At the ωB97M-V/SMD//B3LYP-D4 level, the second transition state in the aqueous cleavage of the Si-H bond of Si(AsH2)(SiH3)(OH)-H (a cluster model of silicon with arsenic) by HF2⁻ (3 further explicit waters, etchant at 1 mol/L, associative path; at this point: Si-H breaks and H transfer) shows a bond order (Wiberg) of the Si–H linkage to the departing fragment of 0.38, an IAO charge on the central Si atom of 1.08 e and a charge of the departing H atom in the intrinsic atomic orbital basis of -0.32 e. According to RPBE + a wind-force scattering model, the Ga solute–vacancy exchange jump into a neighboring Ru site of hexagonal ruthenium metal (Ru) [#194] (jump vector (0.33, 0.67, 0.5) in fractional coordinates, jump length 2.64 Å) (remark: the same calculation in r2SCAN missed its lab check; its sign is often wrong in transition metals) has a K (= Z*_w·ρ, j ∥ jump direction, negative along the electron flow) of 70 uOhm cm.